Computed values

amorphous SiO2 with 2.1 OSiMe3 and 2.1 OH per nm², F atom (bonded to Hf; one of 4 alike) of intact adsorbed HfF4, coverage 0.69 per nm² by r²SCAN+rVV10 (remark: one small patch, and a learned potential made the glass; the surface is metastable, as it has a lower form) => bond length F-Hf 1.97 Å, height above the adsorbate-free surface's top heavy atom -2.9 Å